Simulation summary

At the GGA-PBEsol level, the Pt-Rh-Cd compound PtRh2Cd in #65 shows a ΔH_f of -0.02 eV/atom. According to LAK, SrSnSeTe in #25 has a harmonic average of the effective mass of holes over crystal directions of 0.118 m₀. According to HSE, ordered Ta0.75Nb0.25Rh in #139 has a lowest optical-branch frequency at the BZ center (negative for an imaginary mode) of 72.34 cm⁻¹. According to r²SCAN, the Mg-Ga compound Mg2Ga3 in #166 has a lowest optical-branch frequency at the BZ center (negative for an imaginary mode) of 67.84 cm⁻¹. At the HSE06+D3 level, BSeCl in #38 (uniaxially strained by +1% along [010]) shows a computed electronic band gap of 2.94 eV. According to GGA-PBEsol, the Ti-Sn compound Ti2Sn in #194 (remark: doubtful: the average over energy may be far from the value at the Fermi level itself, and can even change the other way) has an electronic DOS in a window of about ±0.2 eV centered on the Fermi energy of 0.604 states/eV per atom. According to SCAN+rVV10, HfW2S2Se4 in #156 has a computed electronic band gap of 0.00 eV. At the SCAN level, MgCd2ZnTe4 in Cm shows a harmonic average of the effective mass of holes over crystal directions of 0.328 m₀.